DFT results

According to r2SCAN+rVV10, wurtzite AlN with Ga on 12.5% of the cation sites and Y on 12.5% of the cation sites (stress-free, one quasi-random Al36Ga6Y6N48 cell) has an effective coordination number of aluminum of 4.0, an average bond distance of Al to its bonded neighbors of 1.903 angstrom, an effective coordination number of yttrium of 4.0, an average bond distance of Y to its bonded neighbors of 2.187 angstrom, an effective coordination number of gallium of 4.0 and an average bond distance of Ga to its bonded neighbors of 1.967 angstrom.

According to r2SCAN+rVV10, wurtzite-type AlN with scandium substituted on 45.8% of the cation sites (0 GPa, Al26Sc22N48 quasirandom supercell, single configuration) has an effective coordination number of aluminum of 4.0, an average bond distance of Al to its bonded neighbors of 1.914 angstrom, an effective coordination number of scandium of 4.0, an average bond distance of Sc to its bonded neighbors of 2.082 angstrom, an effective coordination number of nitrogen of 3.8 and an average bond distance of N to its bonded neighbors of 1.973 angstrom.

According to r2SCAN+rVV10, Al-doped polar orthorhombic (Pca2_1) ZrO2 with Al on 6.25% of cation sites, compensating vacancies on 1.56% and uncompensated vacancies on 1.56% of the O sites (0 GPa, Zr30Al2O62 quasirandom supercell, single configuration) has an effective coordination number of aluminum of 5.0, an average bond distance of Al to its bonded neighbors of 1.897 angstrom, an effective coordination number of zirconium of 6.5, an average bond distance of Zr to its bonded neighbors of 2.139 angstrom, an effective coordination number of oxygen of 3.3 and an average bond distance of O to its bonded neighbors of 2.119 angstrom.

At the r2SCAN+rVV10 level, layered hexagonal AlN alloyed with B (16.7% of the cation sublattice), flat layers imposed (in-plane lattice fixed to that of wurtzite (0001) at +3% biaxial strain, one Al40B8N48 special quasirandom structure) shows an effective coordination number of aluminum of 3.8, an average bond distance of Al to its bonded neighbors of 1.879 angstrom, an effective coordination number of boron of 2.8, an average bond distance of B to its bonded neighbors of 1.509 angstrom, an effective coordination number of nitrogen of 2.9 and an average bond distance of N to its bonded neighbors of 1.741 angstrom.

At the r2SCAN+rVV10 level, In-substituted Al0.83Sc0.17N in the rocksalt structure (In cation-site fraction 8.33%) (0 GPa, Al36Sc8In4N48 quasirandom supercell, single configuration) shows an effective coordination number of aluminum of 5.8, an average bond distance of Al to its bonded neighbors of 2.058 angstrom, an effective coordination number of scandium of 5.9, an average bond distance of Sc to its bonded neighbors of 2.157 angstrom, an effective coordination number of indium of 5.9 and an average bond distance of In to its bonded neighbors of 2.196 angstrom.

According to r2SCAN+rVV10, Mg/Ta co-substituted wurtzite AlN with cation-site fractions of 8.33% Mg and 4.17% Ta (0 GPa, Al42Mg4Ta2N48 quasirandom supercell, single configuration) has an effective coordination number of aluminum of 4.0, an average bond distance of Al to its bonded neighbors of 1.892 angstrom, an effective coordination number of magnesium of 4.0, an average bond distance of Mg to its bonded neighbors of 2.038 angstrom, an effective coordination number of tantalum of 3.9 and an average bond distance of Ta to its bonded neighbors of 1.936 angstrom.

At the r2SCAN+rVV10 level, Al/P co-substituted HfO2 (monoclinic, P21/c) with cation fractions of 6.25% and 6.25%, respectively (0 GPa, Hf28Al2P2O64 quasirandom supercell, single configuration) shows an effective coordination number of aluminum of 5.3, an average bond distance of Al to its bonded neighbors of 1.917 angstrom, an effective coordination number of hafnium of 6.5, an average bond distance of Hf to its bonded neighbors of 2.115 angstrom, an effective coordination number of phosphorus of 4.0 and an average bond distance of P to its bonded neighbors of 1.550 angstrom.

According to r2SCAN+rVV10, zinc blende AlN with Ga on 50% of the cation sites (stress-free, one quasi-random Al24Ga24N48 cell) has an effective coordination number of aluminum of 4.0, an average bond distance of Al to its bonded neighbors of 1.890 angstrom, an effective coordination number of gallium of 4.0, an average bond distance of Ga to its bonded neighbors of 1.944 angstrom, an effective coordination number of nitrogen of 4.0 and an average bond distance of N to its bonded neighbors of 1.915 angstrom.

At the r2SCAN+rVV10 level, wurtzite-type Al0.75Sc0.25N with gallium substituted on 16.7% of the cation sites ((0001) growth plane, +2% biaxial strain, disorder represented by a single quasi-random Al28Sc12Ga8N48 supercell) shows an effective coordination number of aluminum of 4.0, an average bond distance of Al to its bonded neighbors of 1.916 angstrom, an effective coordination number of gallium of 4.0, an average bond distance of Ga to its bonded neighbors of 1.971 angstrom, an effective coordination number of scandium of 4.0 and an average bond distance of Sc to its bonded neighbors of 2.095 angstrom.

At the r2SCAN+rVV10 level, wurtzite Al0.67Sc0.33N with Ga on 16.7% of the cation sites ((0001) film at +3% biaxial strain, one quasi-random Al24Sc16Ga8N48 cell) shows an effective coordination number of aluminum of 4.0, an average bond distance of Al to its bonded neighbors of 1.925 angstrom, an effective coordination number of scandium of 4.1, an average bond distance of Sc to its bonded neighbors of 2.110 angstrom, an effective coordination number of gallium of 4.0 and an average bond distance of Ga to its bonded neighbors of 1.984 angstrom.

At the r2SCAN+rVV10 level, vacancy-compensated Al-doped Pca2₁ HfO2, Al on 6.25% of cation sites and vacancies on 1.56% of O sites ((111) growth plane, +2% biaxial strain, disorder represented by a single quasi-random Hf30Al2O63 supercell) shows an effective coordination number of aluminum of 5.1, an average bond distance of Al to its bonded neighbors of 1.912 angstrom, an effective coordination number of hafnium of 6.5, an average bond distance of Hf to its bonded neighbors of 2.125 angstrom, an effective coordination number of oxygen of 3.3 and an average bond distance of O to its bonded neighbors of 2.111 angstrom.

At the r2SCAN+rVV10 level, rutile TiO2 with 2 Ti replaced by Al and 1 oxygen vacancy in a supercell of 8 formula units (single quasirandom supercell with Cm symmetry at zero stress) (remark: not checked against measurements) shows an Al effective coordination number of 5.5, a greatest distance of any Al atom from its ideal site of 0.35 angstrom and a greatest distance of any O atom from its ideal site of 0.16 angstrom.